Tb2MgNi6Al9 (space group P6/mmm) was studied in DFT-r2SCAN, where its bulk modulus B0 equals 123 GPa.